## Si2Te in Cmcm, at 2 GPa
SCAN results
DOS near E_F (about ±0.2 eV): 0.110 states/eV per atom

## cubic RuIr in Pm-3m
HSE06 results
remark: doubtful
volume per atom: 15 Å3/atom

## orthorhombic TiAgCuFr2Te4 in C222
PET-MAD-S 1.6+D3(BJ) (machine-learned potential) results
remark: without LO-TO splitting
highest phonon wavenumber at q = 0 (without LO–TO splitting): 271 cm^-1

## hexagonal TaYN2 in P6_3/mmc
PBEsol results
B_0: 264 GPa